Relaxed structures from a DFT study of Cu on Ga's site in GaN (P63mc)

They can include metastable forms, forms that only their symmetry keeps from distorting, and reference structures, such as a clean host or a free molecule. Many lattices were held, and may come from another functional. Learned potentials proposed many of the starting structures, and made any amorphous part.

A supercell with the defect (1 Cu, 77 Ga and 78 N atoms, charge -2), relaxed in r2SCAN:
156
Lattice="11.1438 -2.7574 5.1846 -1.592 -8.2721 10.3692 6.3679 -5.5148 -10.3692" pbc="T T T"
N 7.964 -6.439 -8.412
Ga 6.367 -7.341 -7.782
N 6.364 -7.352 -5.824
N 9.544 -7.357 -5.823
N 12.712 -7.348 -5.82
N 4.757 -4.607 -5.8
Ga 6.37 -9.19 -5.184
Ga 4.772 -6.436 -5.176
Ga 7.957 -6.435 -5.18
Ga 11.137 -6.435 -5.185
N 6.375 -9.193 -3.246
N 9.554 -9.192 -3.231
N 12.735 -9.192 -3.232
N 15.915 -9.195 -3.228
N 4.775 -6.443 -3.222
N 7.957 -6.439 -3.224
N 11.138 -6.435 -3.229
N 3.181 -3.675 -3.223
N 6.366 -3.677 -3.241
Ga 4.777 -10.118 -2.56
Ga 7.954 -10.114 -2.589
Ga 11.145 -10.109 -2.592
Ga 14.333 -10.107 -2.596
Ga 6.365 -7.368 -2.577
Ga 9.547 -7.355 -2.588
Ga 12.739 -7.351 -2.596
Ga 15.937 -7.342 -2.6
Ga 4.777 -4.598 -2.596
Ga 7.955 -4.595 -2.599
N 6.463 -12.922 -0.68
N 4.779 -10.003 -0.679
N 7.969 -10.108 -0.639
N 11.15 -10.107 -0.637
N 14.326 -10.113 -0.641
N 9.556 -7.351 -0.635
N 12.733 -7.352 -0.638
N 3.167 -7.338 -0.632
N 6.387 -7.339 -0.63
N 4.783 -4.604 -0.639
N 7.966 -4.588 -0.645
N 11.146 -4.597 -0.646
N 3.192 -1.861 -0.631
Ga 7.928 -11.961 -0.004
Ga 14.333 -11.952 -0.001
Ga 11.153 -11.95 0.003
Ga 3.21 -9.218 -0.006
Ga 6.346 -9.218 -0.003
Ga 9.547 -9.195 0.001
Ga 12.74 -9.19 0.003
Ga 4.778 -6.448 -0.005
Ga 7.962 -6.427 0.002
Ga 11.145 -6.433 0.003
Ga 14.327 -6.434 0.006
Ga 3.19 -3.684 -0.002
Ga 6.37 -3.678 0.001
Ga 1.587 -0.887 -0.006
Cu 4.779 -11.947 0.066
N 14.323 -11.95 1.938
N 9.556 -3.681 1.937
N 9.553 -14.707 1.953
N 7.966 -11.951 1.959
N 11.147 -11.947 1.957
N 3.182 -9.186 1.957
N 6.369 -9.187 1.959
N 9.551 -9.191 1.957
N 12.737 -9.191 1.956
N 1.589 -6.43 1.954
N 4.776 -6.434 1.954
N 7.963 -6.429 1.957
N 11.144 -6.435 1.955
N 3.187 -3.681 1.955
N 6.372 -3.676 1.955
N 4.774 -11.949 2.1
Ga 6.348 -12.858 2.584
Ga 9.55 -12.866 2.588
Ga 12.742 -12.872 2.595
Ga 4.774 -10.131 2.584
Ga 7.95 -10.117 2.587
Ga 11.144 -10.111 2.594
Ga 14.329 -10.125 2.605
Ga 3.183 -7.359 2.588
Ga 6.369 -7.357 2.588
Ga 9.551 -7.351 2.593
Ga 12.736 -7.353 2.598
Ga 1.591 -4.592 2.589
Ga 4.779 -4.597 2.592
Ga 7.972 -4.588 2.603
Ga 11.144 -4.587 2.595
Ga 3.181 -1.835 2.588
Ga 6.376 -1.832 2.599
N 14.236 -15.677 4.505
N 9.553 -12.867 4.547
N 12.732 -12.866 4.544
N 1.593 -10.11 4.545
N 7.958 -10.111 4.548
N 11.139 -10.111 4.548
N 6.365 -7.356 4.547
N 9.552 -7.356 4.548
N 3.181 -7.349 4.543
N 1.593 -4.593 4.538
N 4.776 -4.597 4.547
N 11.143 -4.6 4.543
N 6.382 -12.878 4.568
N 4.772 -10.092 4.568
N 12.731 -7.35 4.55
N 7.954 -4.616 4.551
Ga 12.768 -14.718 5.18
Ga 7.96 -11.953 5.184
Ga 11.152 -11.957 5.182
Ga 4.773 -11.949 5.153
Ga 3.182 -9.186 5.191
Ga 6.363 -9.192 5.187
Ga 9.549 -9.194 5.183
Ga 12.732 -9.188 5.185
Ga 1.588 -6.432 5.183
Ga 4.774 -6.436 5.184
Ga 7.956 -6.436 5.183
Ga 11.142 -6.422 5.183
Ga 3.185 -3.678 5.183
Ga 6.377 -3.671 5.178
Ga 9.56 -3.642 5.179
N 12.728 -14.708 7.142
N 11.145 -11.95 7.137
N 7.962 -11.947 7.141
N 3.177 -9.187 7.146
N 6.368 -9.191 7.142
N 9.552 -9.191 7.135
N 1.596 -6.428 7.123
N 4.775 -6.434 7.137
N 7.958 -6.437 7.138
N 11.143 -6.431 7.137
Ga 9.552 -12.868 7.774
Ga 12.746 -12.873 7.771
Ga 1.581 -10.103 7.791
Ga 4.77 -10.113 7.772
Ga 7.96 -10.109 7.777
Ga 11.144 -10.112 7.773
Ga 6.366 -7.353 7.778
Ga -0.005 -7.348 7.809
Ga 3.174 -7.346 7.79
Ga 9.553 -7.35 7.773
N 4.777 -10.113 9.726
N 7.963 -10.106 9.723
N 11.144 -10.111 9.722
N 6.376 -7.352 9.724
N 9.557 -7.353 9.721
N 3.21 -7.347 9.738
Ga 7.964 -11.944 10.366
Ga 11.146 -11.95 10.369
Ga 3.178 -9.187 10.366
Ga 6.367 -9.19 10.367
Ga 9.553 -9.19 10.377
N 11.141 -11.954 12.308
N 6.365 -9.186 12.306
N 9.553 -9.191 12.308
Ga 7.967 -10.105 12.993
